When wurtzite gallium mononitride (+2.4% strain along [11̄00], no Poisson relaxation) is calculated with r²SCAN, the energy difference ΔE with respect to the unstrained lattice is 6.889 meV/atom and the uniaxial stress (tension positive) is 8.249 GPa. When 2H-carborundum (+6.75% shear deformation between [112̄0] and [11̄00]) is calculated with PET-OMAD-S (machine-learned potential), the energy difference ΔE with respect to the unstrained lattice is 27.21 meV/atom and the shearing stress is 12.40 GPa. We ran CHGNet 0.3.0+D3(BJ) (machine-learned potential) on davemaoite (monocalcium silicate) [Pm3̄m] (under biaxial strain of +3% in the (110) plane) and found that its energy difference ΔE with respect to the unstrained lattice is 22.67 meV/atom and its mean biaxial stress (tension positive) is 12.64 GPa. We ran MEAM (force field) on PtNi₃ [R3̄m] (+4.5% shear deformation between [11̄00] and [0001]) and found that its energy difference ΔE with respect to the unstrained lattice is 6.362 meV/atom and its shearing stress is 3.804 GPa. When NaCaLaF₆ [P3] (under biaxial strain of -3% in the (0001) plane) is calculated with GGA-PBEsol, the energy difference ΔE with respect to the unstrained lattice is 9.606 meV/atom and the mean biaxial stress (tension positive) is -4.002 GPa. We ran GGA-PBEsol on tetragonal BaO2 [I4/mmm] (-4.5% biaxial strain in the (110) plane, other dimensions held) and found that its energy difference ΔE with respect to the unstrained lattice is 49.75 meV/atom and its mean biaxial stress (tension positive) is -12.29 GPa. We ran Stillinger-Weber (force field) on zinc-blende ZnSe (+1.12% shear deformation between [110] and [001]) and found that its energy difference ΔE with respect to the unstrained lattice is 0.269 meV/atom and its shearing stress is 0.339 GPa. When In₂Al₂SbAs₃ [P4̄m2] (-1.5% uniaxial strain parallel to [001]) is calculated with vdW-DF3-opt2, the energy difference ΔE with respect to the unstrained lattice is 0.968 meV/atom and the uniaxial stress (tension positive) is -0.713 GPa. When RbLiBr2 [Immm] (-0.75% uniaxial strain along [100]) is calculated with GGA-PBEsol, the energy difference ΔE with respect to the unstrained lattice is 0.123 meV/atom and the uniaxial stress (tension positive) is -0.173 GPa. We ran r²SCAN on Ba₂InO₃Br [P4/nmm] (under biaxial strain of +2% in the (001) plane) and found that its energy difference ΔE with respect to the unstrained lattice is 7.139 meV/atom and its mean biaxial stress (tension positive) is 2.760 GPa. When ZnAl₂SeTe₃ [P1] (-1.5% uniaxial strain parallel to [001]) is calculated with r²SCAN, the energy difference ΔE with respect to the unstrained lattice is 1.230 meV/atom and the uniaxial stress (tension positive) is -0.895 GPa. We ran r2SCAN+D3(BJ) on 4H-gallium monoselenide (-1% uniaxial strain parallel to [11̄00]) and found that its energy difference ΔE with respect to the unstrained lattice is 0.742 meV/atom and its uniaxial stress (tension positive) is -0.971 GPa. We ran LDA on PtO2 [P63mc] (+2% biaxial strain in the (0001) plane, other dimensions held) and found that its energy difference ΔE with respect to the unstrained lattice is 14.21 meV/atom and its mean biaxial stress (tension positive) is 9.883 GPa. When InSn [P4/mmm] (+2% strain along [100], no Poisson relaxation) is calculated with r²SCAN (remark: doubtful), the energy difference ΔE with respect to the unstrained lattice is 3.018 meV/atom. When ceria (cerium(IV) oxide) (+1.5% shear deformation between [001] and [110]) is calculated with optB88-vdW, the energy difference ΔE with respect to the unstrained lattice is 0.177 meV/atom and the shearing stress is 0.291 GPa. We ran vdW-DF2 on ordered Sc₀.₇₅Al₀.₂₅N [C2/m] (ε_biax = +1.5% in the (001) plane, all other strains zero) and found that its energy difference ΔE with respect to the unstrained lattice is 6.883 meV/atom and its mean biaxial stress (tension positive) is 6.552 GPa. When open-framework elemental silicon (Si24) (under biaxial strain of -0.5% in the (010) plane) is calculated with SCAN+rVV10, the energy difference ΔE with respect to the unstrained lattice is 0.686 meV/atom and the mean biaxial stress (tension positive) is -0.972 GPa. We ran r²SCAN on B4 zinc monoxide (+1.8% shear deformation between [11̄00] and [112̄0]) and found that its energy difference ΔE with respect to the unstrained lattice is 0.503 meV/atom and its shearing stress is 0.700 GPa. When In₄SbPBi₂ [I4̄] (under biaxial strain of +1% in the (001) plane) is calculated with GGA-PBEsol, the energy difference ΔE with respect to the unstrained lattice is 1.129 meV/atom and the mean biaxial stress (tension positive) is 0.535 GPa. When AgTlGeF6 [P312] (-3% biaxial strain in the (0001) plane) is calculated with GGA-PBEsol, the energy difference ΔE with respect to the unstrained lattice is 6.851 meV/atom and the mean biaxial stress (tension positive) is -2.017 GPa.